outward C diffusion at Ru(10-11), C areal density 1.5 nm⁻², from the energetically preferred site 2.15–4.3 Å below the surface to that in the top 2.15 Å by BEEF-vdW + harmonic transition-state theory on rescaled rev-vdW-DF2 geometries and vibrations (remark: the same calculation in rev-vdW-DF2 missed its lab check) → log10 of the rate coefficient in 1/s at 200 °C -3.1, log10 of the rate coefficient in 1/s at 300 °C -0.3, log10 of the rate coefficient in 1/s at 400 °C 1.7
inward diffusion of O at the Sc-terminated ScSi(010) surface, axes c < a < b, the most weakly bound atom of an adsorbed layer of 5.2 O atoms/nm² (3 per cell), with the others left on the surface, from its most stable site up to 2.15 Å deep to that 2.15 to 4.3 Å deep by RPBE + harmonic transition-state theory on rescaled rev-vdW-DF2 geometries and vibrations (remark: not checked against measurements; rough, as the saddle is mainly a motion of other atoms; the saddle leads to a state with a displaced host atom) → log10 of the rate coefficient in 1/s at 200 °C 5.1, log10 of the rate coefficient in 1/s at 300 °C 6.5, log10 of the rate coefficient in 1/s at 400 °C 7.6